First-principles data

crystal & space group & case & method & remark & result \\
\hline
rhombohedral B5PAsSb3 & R3m & (10-10) plane strained biaxially by +0.75% & r2SCAN & - & softest optical mode frequency at q = 0 (negative if unstable) 72.13 cm⁻¹ \\
orthorhombic Pd3Cu2Ge & Cmmm & uniaxial [010] strain of -2% & HSE06 & - & softest optical mode frequency at q = 0 (negative if unstable) 88.27 cm⁻¹ \\
monoclinic Sc2O2IBr & C2/m & - & r2SCAN+D3(BJ) & - & mean I–neighbor distance (2 nearest neighbors) 2.891 Å; mean Br–neighbor distance (2 nearest neighbors) 3.062 Å \\
L21 MnCo2Al & - & - & PET-OMat-S (machine-learned potential) & - & softest optical mode frequency at q = 0 (negative if unstable) 232.8 cm⁻¹ \\
cubic LiAgTe & F-43m & - & r2SCAN & - & ρ 5.624 g/cm^3; average nearest-neighbor distance ⟨dNN⟩ 2.854 Å; a-axis lattice constant 6.591 Å; Te-site bond length averaged over the 8 nearest neighbours 2.854 Å \\
cubic SrAlO3 & Pm-3m & - & r2SCAN & - & computed electronic band gap 0.00 eV \\
cubic TiV4W & F-43m & (001) plane strained biaxially by +2% & r2SCAN & without LO-TO splitting & highest-frequency Γ mode without LO–TO splitting 378 cm⁻¹ \\
rhombohedral LaAlPAs & R3m & - & r2SCAN+D3(BJ)-ATM & doubtful & mh* (harmonic average over directions) 1.019 m0 \\
hexagonal Ti6Al2C & P-62m & - & GAM & - & volume per atom 15.0 Å³ per atom \\
tetragonal BaLiN & I4mm & - & OFR2 & - & CBM effective mass 0.27 m0 \\
Y2SnAlC & P4/mmm & - & vdW-DF2 & - & ΔHf -0.49 eV atom⁻¹ \\
PtCuAl2 & Cm & - & PBEsol & - & computed electronic band gap 0.00 eV \\
tetragonal AlB3N4 & P-4m2 & uniaxial [110] strain of -1.5% & r2SCAN & - & volume per atom 6.9 Å³ per atom \\
orthorhombic YVO4 & Cmcm & - & SG4 & - & E − E(I41/amd) 88.91 meV/atom \\
CsKH2 & R3m & - & LDA & - & static εr 7.5 \\
MgHgZn2Te4 & I-4 & - & PBEsol & - & mh* (harmonic average over directions) 0.176 m0; shear modulus (VRH average) 17.33 GPa; isotropic Young's modulus in the Voigt–Reuss–Hill (VRH) scheme 45.97 GPa; single-crystal elastic constant C11 59.40 GPa; single-crystal elastic constant C12 37.36 GPa \\
cubic RbKHgTe & F-43m & - & AM05 & - & mh* (harmonic average over directions) 0.563 m0; shear modulus (VRH average) 10.38 GPa; isotropic Young's modulus in the Voigt–Reuss–Hill (VRH) scheme 26.09 GPa; single-crystal elastic constant C11 26.78 GPa; single-crystal elastic constant C12 13.46 GPa \\
BaCu2Si & Pmmn & on the lattice of BaNi2Si & HSE06 & - & DOS within ~0.2 eV of EF 0.290 states/eV per atom \\
rhombohedral VPbO2 & R-3m & uniaxial [11-20] strain of -2% & HSE06 & - & computed electronic band gap 0.00 eV \\
GaTaO4 & Cmmm & +3% uniaxial strain along [100] & PBEsol & without LO-TO splitting & highest-frequency Γ mode without LO–TO splitting 775 cm⁻¹ \\
trigonal Y3AsTe2 & P-3m1 & +1.5% (0001) biaxial strain, out-of-plane dimension fixed & PET-OMat-S (machine-learned potential) & - & softest optical mode frequency at q = 0 (negative if unstable) 66.20 cm⁻¹ \\
rhombohedral In4NP2As & R3m & at 8 GPa & PET-MAD-S 1.6 (machine-learned potential) & - & volume per atom 21.5 Å³ per atom \\
cubic Mg3NBi & Pm-3m & - & WC & - & mh* (harmonic average over directions) 0.116 m0 \\
orthorhombic CdZnTe2 & Pmc21 & sheared by +4.5% between the [100] and [001] axes & HSE06 & - & computed electronic band gap 1.76 eV \\